* tetragonal intermetallic ZnAl(100) slab (P4/nmm, No. 129), thickness t = 9.8 Å: HISS (remark: doubtful: it includes the strain energy of another functional's geometry) surface energy σ 0.94 J/m2
* rhombohedral intermetallic CoPdNi₃(112̄0) slab (R3m, No. 160), thickness t = 5.1 Å: DFT-LDA (remark: doubtful: it includes the strain energy of another functional's geometry) surface energy σ 2.80 J/m2
* orthorhombic F₂IKO₂(100) slab (Pca2₁, No. 29), thickness t = 4.1 Å: vdW-DF (remark: doubtful: it includes the strain energy of another functional's geometry) surface energy σ 0.35 J/m2
* Sc4FeZn3 (P4/mmm), (110) surface, 11.3 Å film: r²SCAN (remark: doubtful) surface energy σ 1.30 J/m2
* TaRu2 (I41/amd), (001) surface, 12.0 Å film: HSE (remark: doubtful: it includes the strain energy of another functional's geometry) surface energy σ 2.83 J/m2
* monoclinic intermetallic IrIn(010) slab (C2/m, No. 12), thickness t = 8.9 Å: r²SCAN surface energy σ 1.31 J/m2
* tetragonal intermetallic La₄Y₄Sc(001) slab (I4/mmm, No. 139), thickness t = 10.1 Å: GGA-PBEsol surface energy σ 0.94 J/m2
* monoclinic intermetallic Mg₂YGa₄(001) slab (C2/c, No. 15), thickness t = 8.7 Å: GAM (remark: doubtful: it includes the strain energy of another functional's geometry) surface energy σ 1.07 J/m2
* rhombohedral CdSe₂Te₂Zn₃(112̄0) slab (R3m, No. 160), thickness t = 6.3 Å: r2SCAN+D4 surface energy σ 0.44 J/m2
* rhombohedral Ge₃S₂Se₂Sn(112̄0) slab (R3m, No. 160), thickness t = 9.8 Å: PET-OMat-S (machine-learned potential) surface energy σ 0.28 J/m2
* monoclinic As₂GaIn₅Sb₄(100) slab (C2, No. 5), thickness t = 20.1 Å: HISS (remark: doubtful: it includes the strain energy of another functional's geometry) surface energy σ 0.49 J/m2
* tetragonal intermetallic CaZrIr₂Al(100) slab (I4̄m2, No. 119), thickness t = 4.2 Å: r²SCAN surface energy σ 1.40 J/m2
* tetragonal intermetallic Ba₄Mg₃Ag(110) slab (P4/mmm, No. 123), thickness t = 11.9 Å: HSE (remark: doubtful: it includes the strain energy of another functional's geometry) surface energy σ 0.40 J/m2
* okayamalite (B₂Ca₂O₇Si), (100)-oriented surface, thickness t = 10.6 Å: DFT-LDA (remark: doubtful: it includes the strain energy of another functional's geometry) surface energy σ 1.11 J/m2
* Pd8AuIn2 (Immm), (001) surface, 6.0 Å film: r2SCAN+SOC (remark: doubtful: it includes the strain energy of another functional's geometry) surface energy σ 1.53 J/m2
* tetragonal intermetallic ZrPdAg(110) slab (I4mm, No. 107), thickness t = 4.9 Å: PET-OMAD-S (machine-learned potential) surface energy σ 1.44 J/m2